DFT results

- amine-functionalized monoclinic HfO2(001) bearing 3.8 bridging NH2 and 3.8 bridging OH groups per square nanometer, F atom (bonded to 2 Hf of the surface) of reacted hexafluorobutadiene (split into C4F5 (on O) and F (on Hf)), 0.95 nm⁻² coverage: r2SCAN ΔSCF on r2SCAN+rVV10 geometries (remark: its lab check passed, but had no case like this; the surface is metastable, as it has a lower form; other products may be lower) F 1s binding energy (referenced to the vacuum level of the adsorbate-free surface, calibrated to one measured line) 689.48 eV